{"formula": "Cl on S's site in free-standing monolayer GeS (puckered)", "xc": "rev-vdW-DF2", "remark": "the same atoms are lower as another defect; a lower bound, as the guest's own compounds aren't counted; not checked against measurements", "E_f (q = 0, Ge-rich, μ_Cl from Cl2 gas) [eV]": 0.06, "E_f (q = 0, S-rich, μ_Cl from Cl2 gas) [eV]": 0.53}
{"formula": "free-standing 1T-HfS2 monolayer with As at the S site", "xc": "r²SCAN+rVV10", "remark": "not checked against measurements", "E_f (q = 0) vs. solid As and α-S [eV]": 3.19}
{"formula": "W on Mo's site beside a vacancy of Te in free-standing monolayer 2H-MoTe2", "xc": "rev-vdW-DF2", "remark": "a lower bound, as the guest's own compounds aren't counted; not checked against measurements", "E_f (q = 0, Mo-rich, μ_W = μ(bcc W)) [eV]": 2.67, "E_f (q = 0, Te-rich, μ_W = μ(bcc W)) [eV]": 2.41}
{"formula": "Bi on In's site in free-standing monolayer InSe", "xc": "r²SCAN+rVV10", "remark": "not checked against measurements", "neutral defect formation energy (solid bismuth and solid indium references) [eV]": 1.81}
{"formula": "vacancy–impurity complex O_B–V_N in 2D h-BN (free-standing monolayer)", "xc": "rev-vdW-DF2", "remark": "the same atoms are lower as another defect; a lower bound, as the guest's own compounds aren't counted; not checked against measurements", "E_f (q = 0, B-rich, μ_O from O2 gas) [eV]": 6.43, "E_f (q = 0, N-rich, μ_O from O2 gas) [eV]": 6.43}
{"formula": "Se vacancy in free-standing monolayer 2H-WSe2 under 2% biaxial tensile strain", "xc": "rev-vdW-DF2", "remark": "not checked against measurements", "E_form of the neutral state, Se-rich limit (μ_Se = bulk Se) [eV]": 3.04, "neutral defect formation energy (W-rich) [eV]": 2.32, "neutral defect formation energy (Se-rich) [eV]": 3.04}
{"formula": "Ni on Se's site in free-standing monolayer 1T-PtSe2", "xc": "r²SCAN+rVV10", "remark": "depends on the cell's size; a lower bound, as the guest's own compounds aren't counted; not checked against measurements", "neutral defect formation energy (Pt-rich, Ni from fcc Ni) [eV]": 1.68, "neutral defect formation energy (Se-rich, Ni from fcc Ni) [eV]": 2.21}
{"formula": "Ga-substitutional Si in freestanding ML GaSe", "xc": "hybrid DFT (HSE06)", "remark": "a lower bound, as the guest's own compounds aren't counted; not checked against measurements", "E^f(q = 0) at the Ga-rich limit, Si chemical potential set by bulk Si in the diamond structure [eV]": 2.21, "E^f(q = 0) at the Se-rich limit, Si chemical potential set by bulk Si in the diamond structure [eV]": 0.79}
{"formula": "pair of N-on-S defects facing each other across a suspended 2H-WS2 monolayer", "xc": "r²SCAN+rVV10", "remark": "a lower bound, as the guest's own compounds aren't counted; not checked against measurements", "E_f (q = 0, W-rich, μ_N from N2 gas) [eV]": 0.85, "E_f (q = 0, S-rich, μ_N from N2 gas) [eV]": 3.40}
{"formula": "Fe-for-S substitution in a freestanding 2H-phase MoS2 monolayer", "xc": "hybrid DFT (HSE06)", "remark": "a hybrid suits the metal reservoir poorly; not checked against measurements", "E_f(q = 0) relative to bcc Fe and α-S [eV]": 3.37}
{"formula": "Te-substitutional C in freestanding ML GaTe", "xc": "hybrid DFT (HSE06)", "remark": "not checked against measurements", "formation energy when neutral (from graphite and solid Te) [eV]": 4.21}
{"formula": "oxygen adatom on a single layer of MoSi2N4 in vacuum, with no substrate", "xc": "hybrid DFT (HSE06)", "remark": "not checked against measurements", "formation energy of the neutral defect relative to gas-phase O2 [eV]": 1.49}
{"formula": "OH on S's site in free-standing monolayer GaS", "xc": "rev-vdW-DF2", "remark": "a lower bound, as the guest's own compounds aren't counted; not checked against measurements", "zero-charge formation energy under gallium-rich conditions, with oxygen from O2 gas and hydrogen from H2 gas [eV]": -1.64, "zero-charge formation energy under sulfur-rich conditions, with oxygen from O2 gas and hydrogen from H2 gas [eV]": -0.36}
{"formula": "free-standing 1T-ZrS2 monolayer with Se at the S site", "xc": "hybrid DFT (HSE06)", "remark": "a lower bound, as the guest's own compounds aren't counted; not checked against measurements", "neutral defect formation energy under Zr-rich conditions, with μ_Se referenced to solid Se [eV]": -2.35, "neutral defect formation energy under S-rich conditions, with μ_Se referenced to solid Se [eV]": 0.30}
{"formula": "free-standing 1T-ZrSe2 monolayer with P at the Se site", "xc": "hybrid DFT (HSE06)", "remark": "depends on the cell's size; not checked against measurements", "formation energy when neutral (from black P and solid Se) [eV]": 2.41}
{"formula": "adsorbed Bi adatom on a free-standing pentagonal PdSe2 sheet one layer thick", "xc": "r²SCAN+rVV10", "remark": "not checked against measurements", "E_form of the neutral state, Bi-rich limit (μ_Bi = bulk Bi) [eV]": 0.90}
{"formula": "Re on Mo's site beside an adatom of H in free-standing monolayer 2H-MoSe2", "xc": "r²SCAN+rVV10", "remark": "the same atoms are lower as another defect; a lower bound, as the guest's own compounds aren't counted; not checked against measurements", "ΔEf(D⁰) for Mo-rich growth, with hcp Re and H2 gas as the Re and H reservoirs [eV]": 2.91, "ΔEf(D⁰) for Se-rich growth, with hcp Re and H2 gas as the Re and H reservoirs [eV]": 0.87}
{"formula": "S on the Se sublattice in 2D Janus MoSSe (2H, free-standing monolayer)", "xc": "rev-vdW-DF2", "remark": "not checked against measurements", "formation energy when neutral (from α-S and solid Se) [eV]": -0.47}
{"formula": "free-standing 1T-PtS2 ML with O2 in place of one S atom", "xc": "hybrid DFT (HSE06)", "remark": "a hybrid suits the metal reservoir poorly; not checked against measurements", "neutral formation energy from O2 gas and α-S [eV]": -0.30}
{"formula": "Se on the W sublattice in 2D Janus WSSe (2H, free-standing monolayer)", "xc": "hybrid DFT (HSE06)", "remark": "not checked against measurements", "formation energy when neutral (from solid Se and bcc W) [eV]": 6.17}
{"formula": "free-standing 1T-SnS2 ML with CH in place of one S atom", "xc": "rev-vdW-DF2", "remark": "a lower bound, as the guest's own compounds aren't counted; not checked against measurements", "E_f (q = 0), Sn-rich, μ_C from graphite and μ_H from H2 gas [eV]": 2.73, "E_f (q = 0), S-rich, μ_C from graphite and μ_H from H2 gas [eV]": 3.28}
{"formula": "tin adatom on a single layer of SnO in vacuum, with no substrate", "xc": "rev-vdW-DF2", "remark": "not checked against measurements", "neutral-defect formation energy with μ_Sn from α-Sn [eV]": 1.89, "neutral defect formation energy (Sn-rich) [eV]": 1.89, "neutral defect formation energy (O-rich) [eV]": 4.52}
{"formula": "free-standing 1T-HfSe2 monolayer with Re at the Hf site", "xc": "r²SCAN+rVV10", "remark": "not checked against measurements", "formation energy when neutral (from hcp Re and hcp Hf) [eV]": 4.62}
{"formula": "Cl on S's site in free-standing monolayer SnS (puckered)", "xc": "rev-vdW-DF2", "remark": "depends on the cell's size; a carrier spreads over the cell; not checked against measurements", "neutral formation energy from Cl2 gas and α-S [eV]": 0.20}
{"formula": "Ti_ad on free-standing ML 2H-WTe2", "xc": "hybrid DFT (HSE06)", "remark": "the same atoms are lower as another defect; not checked against measurements", "neutral formation energy referenced to hcp Ti [eV]": 2.29}